{"formula": "low-density amorphous structure of InGaZnO₄ at 5.24 grams per cubic centimetre", "case": "Zn atom (bonded to 4 O at 1.89 to 2.10 Å), non-defective cell, melt-quench realization 7", "xc": "r2SCAN with semicore states", "remark": "such values missed their lab check; a learned potential made the glass", "⁶⁷Zn quadrupolar coupling constant C_Q [MHz]": 27.3}
{"formula": "amorphous phase of In-Ga-Zn-O with 1:1:4 cation stoichiometry", "case": "Zn atom (bonded to 4 O; 2.08 Å from the defect) at an O vacancy (charge +2; the missing O was bonded to 4 Zn; nearest metals Zn at 2.0 Å, Zn at 2.1 Å, Zn at 2.2 Å, Zn at 2.8 Å and Zn at 3.3 Å)", "xc": "LAK on r2SCAN geometries", "remark": "such values missed their lab check; a learned potential made the glass", "⁶⁷Zn quadrupolar coupling constant C_Q [MHz]": 40.1}
{"formula": "amorphous phase of In-Ga-Zn-O with 1:1:2 cation stoichiometry", "case": "Zn atom (bonded to 4 O at 1.95 to 2.10 Å), non-defective cell, melt-quench realization 6", "xc": "HSE06 on r2SCAN geometries", "remark": "such values missed their lab check; a learned potential made the glass", "⁶⁷Zn quadrupolar coupling constant C_Q [MHz]": 24.5}
{"formula": "gallium zinc oxide (amorphous, 2 Ga per 1 Zn)", "case": "Zn atom (bonded to 4 O; to 5 O without the defect; 2.43 Å from the defect) at interstitial H (charge +1; as a hydroxyl; nearest metals Zn at 2.2 Å, Zn at 2.4 Å, Zn at 2.5 Å, Ga at 2.7 Å and Zn at 2.9 Å)", "xc": "HSE06 on r2SCAN geometries", "remark": "such values missed their lab check; a learned potential made the glass", "⁶⁷Zn quadrupolar coupling constant C_Q [MHz]": -22.3}
{"formula": "amorphous phase of In-Ga-Zn-O with 2:1:1 cation stoichiometry", "case": "Zn atom (bonded to 4 O at 1.92 to 1.99 Å), non-defective cell, melt-quench realization 4", "xc": "HSE06 on r2SCAN geometries", "remark": "such values missed their lab check; a learned potential made the glass", "⁶⁷Zn quadrupolar coupling constant C_Q [MHz]": -5.2}